Crystal; System; Functional; Remark; C 1s binding energy shift relative to C bonded to 3 H and one N in gas-phase SiMe2(NMe2)2 [eV]; Initial-state term of the carbon 1s core-level shift (CLS), taking carbon bonded to 3 H and N in an isolated (CH₃)₂Si[N(CH₃)₂]₂ molecule as zero [eV]; ΔE_final(C 1s) (screening part of the BE shift, vs C bonded to 3 H and N in gas-phase SiMe2(NMe2)2) [eV]
low-cristobalite SiO2 (101) facet terminated by single silanols at 4.9/nm²; "C atom (in C4H11NSi; bonded to 2 H and N) of the adsorbed product of the step O-SiMe2(NMe2)* + H → O-SiMe2(NMeCH2)* + H2 (earlier: SiMe2(NMe2)2 binds at O-H and loses NMe2 as HNMe2), adsorbate coverage of 0.61 per nm²"; r²SCAN ΔSCF on r²SCAN+rVV10 geometries; "not checked against measurements; the product may have lower forms; about the mean of a spin-split line"; -0.42; 0.60; -1.02